Within r²SCAN, with a core hole, CoPS [No. 61] (element: P) is found to have a mean EB(P 2p3/2) with the core hole included of 128.54 eV and a range of P 2p3/2 core-level binding energies across sites of 0.00 eV.